With r2SCAN+U, we obtain for rhombohedral Ca1 Ni1 O3 (R-3c, No. 167) a density of states at the Fermi level of 0.30 per eV per atom.
Calculations on orthorhombic Br1 Cl1 K4 O1 (Cmcm, No. 63) with r2SCAN+rVV10 yield an electron density-of-states effective mass of 0.45 m_e, a N<sub>c</sub> at 300 K of 7.6e+18 per cm³, an energy difference between the first and second conduction bands of 1.77 eV, an effective hole mass of 1.8 m_e, a valence-band density-of-states effective mass of 6.4 m_e and a valence band effective density of states N<sub>v</sub> at 300 K of 4e+20 per cm³.